formula & symmetry & theory & result \\
\hline
CeCo4B4-type YRh$_4$B$_4$ & - & r2SCAN meta-GGA & E$_{form}$ -0.64 eV/atom \\
SnTa$_4$O$_{11}$ & P2/c & HSE06 hybrid DFT & volume 12.6 Å³ per atom \\